Calculated properties

We ran r2SCAN+U on trigonal NiGeSbO<sub>6</sub> (P-31c) and found that its formation energy is -1.43 eV/atom.
We ran r2SCAN on trigonal Mg<sub>2</sub>Pt<sub>3</sub>Zn (P-3m1) and found that its plasma frequency is 6.87 eV, its rms Fermi velocity is 7.60 ×10⁵ m/s, its resistivity times mean free path is 8.88 ×10⁻¹⁶ Ω m², its lowest plasma frequency is 6.80 eV, its highest plasma frequency is 6.91 eV and its resistivity times mean free path along best axis is 8.78 ×10⁻¹⁶ Ω m².
When orthorhombic CaLa<sub>2</sub>Cu<sub>4</sub>Si<sub>4</sub> (Immm) is calculated with r2SCAN, the absorption of a small sphere in water (400 to 700 nm) is 18 μm²/μm³ and the absorption of a small sphere in water (700 to 1350 nm) is 6.4 μm²/μm³.
We ran r2SCAN on orthorhombic Ca<sub>2</sub>Ag<sub>5</sub>Al<sub>4</sub> (Fmmm) and found that its width of hyperbolic range is 0.00 eV and its mean interband ε2 from 800 to 2500 nm is 47.
We ran r2SCAN+U+rVV10 on triclinic Mn(N<sub>2</sub>H<sub>5</sub>)<sub>2</sub>(SO<sub>4</sub>)<sub>2</sub> (P-1) and found that its bulk over shear modulus is 2.21, its longitudinal sound speed is 5.35 km/s, its transverse sound speed is 2.84 km/s, its mean sound speed is 3.17 km/s, its Debye temperature is 460 K and its minimum lattice thermal conductivity is 1.5 W/(m K).
We ran r2SCAN on orthorhombic Ca<sub>4</sub>Ag<sub>3</sub>Zn (Pmm2) and found that its electrons per atom (filled shells, Ag 4d) is 9.9, its band centre from the Fermi level (filled shells, Ag 4d) is -5.15 eV, its electrons per atom (filled shells, Zn 3d) is 10 and its band centre from the Fermi level (filled shells, Zn 3d) is -7.41 eV.
We ran r2SCAN on KCoZrS3 (P21/m) and found that its electrons per atom (filled shells, K 3p) is 6.0, its band centre from the valence band top (filled shells, K 3p) is -14.42 eV, its electrons per atom (filled shells, Co 3d) is 7.7, its band centre from the valence band top (filled shells, Co 3d) is -2.29 eV, its electrons per atom (filled shells, Zr 4d) is 2.7 and its electrons per atom (filled shells, S 3p) is 4.8.
We ran r2SCAN on SrPdIn2 (Cmcm) and found that its quadrupole coupling size (In) is 170 MHz and its highest NQR line (In) is 28.1 MHz.
When tetragonal SnGeMoO<sub>6</sub> (P4<sub>2</sub>nm) is calculated with r2SCAN, the mean electron effective mass is 8.30 m_e.
We ran r2SCAN on Gd2OSeF2 (P63/m) and found that its hole mass (in the ab plane) is 20 m_e and its hole mass (along c) is 0.76 m_e.
We ran r2SCAN on HfCo6P4 (P-6m2) and found that its states at the Fermi level is 0.29 per eV per atom.
When monoclinic Li<sub>2</sub>Y<sub>2</sub>PaSe<sub>6</sub> (C2/m) is calculated with r2SCAN+rVV10, the electron density of states mass is 0.90 m_e, the effective density of conduction states at 300 K is 2.1e+19 per cm³, the distance to the next conduction band of its spin is 0.21 eV, the distance to the conduction bottom of the other spin is 0.11 eV, the hole density of states mass is 14 m_e and the effective density of valence states at 300 K is 1.3e+21 per cm³.
When CrNiPt6 (P4/mmm) is calculated with r2SCAN, the formation energy is -0.22 eV/atom.
When orthorhombic MnNpO<sub>4</sub> (Cmmm) is calculated with r2SCAN+U, the absorption of a small sphere in water (400 to 700 nm) is 7.6 μm²/μm³ and the absorption of a small sphere in water (700 to 1350 nm) is 7.7 μm²/μm³.
We ran r2SCAN on rhombohedral Ca<sub>4</sub>RhAg<sub>3</sub> (R-3m) and found that its elastic constant (C11) is 75.6 GPa, its elastic constant (C12) is 35.8 GPa, its elastic constant (C13) is 30.4 GPa, its elastic constant (C33) is 80.8 GPa, its elastic constant (C44) is 20.2 GPa and its elastic constant (C14) is -1.7 GPa.
When orthorhombic NdMn<sub>2</sub> (Ama2) is calculated with r2SCAN, the electrons per atom (filled shells, Nd 5d) is 2.7, the band centre from the Fermi level (filled shells, Nd 5d) is -1.55 eV, the electrons per atom (filled shells, Mn 3d) is 5.5 and the band centre from the Fermi level (filled shells, Mn 3d) is -3.31 eV.